Calculated properties

In experiments on SbNbO4 (Pna21), the band gap is 3.1 eV (powder). HSE06 hybrid DFT predicts that SbNbO$_{4}$ (Cmc2$_{1}$) has a calculated E$_{g}$^dir of 3.594 eV.